Σ43 (335)[1-10] symmetric tilt grain boundary in fcc Ag
functional: r2SCAN
remark: a lower structure may exist; may depend on the cell's size
site-to-nucleus distance of the largest interstitial site: 2.22 Å

ferroelectric LiNbO3 in R3c, Sn on Li's site, with the pure elements as reservoirs
functional: r2SCAN with HSE06 band edges
remark: not checked against measurements
formation energy (E_F = E_g/2): 0.07 eV
ground-state defect charge for E_F − E_V = E_g/2: 3 e

Si in place of one Mo atom 2.3 Å below the Mo/Si-terminated tetragonal MoSi2(110) surface, Si displaced from the lattice site after relaxation
functional: BEEF-vdW on rescaled rev-vdW-DF2 geometries
remark: the same calculation in rev-vdW-DF2 missed its lab check on pure metals; metastable, as a structure with a displaced host atom lies lower
substitution energy of Si for Mo relative to bulk Si and bulk Mo: 3.75 eV
impurity segregation energy, E(this site) − E(same site type 4.6 Å deep): -0.87 eV

BuOH adsorbed on bare RuO2(110), molecular adsorption, coverage 0.85 nm⁻²
functional: rev-vdW-DF2
shortest O(adsorbate)-Ru(surface) bond length: 2.14 Å